Computed values

Formula  System  Functional  Remark  Site-to-site standard deviation of the initial-state Al 2p binding energy shift [eV]
W(110)/a-Al2O3/W(110) MIM structure with 6.2 added oxygen atoms per nm²  mean line of the regular Al atoms 3 to 5.5 Å from the metal in the amorphous Al2O3 in a stack  PBEsol on r2SCAN geometries  one small model of the interface; the stack has a lower, rebuilt form; the frozen core made Al's shifts 12% off in test molecules  0.29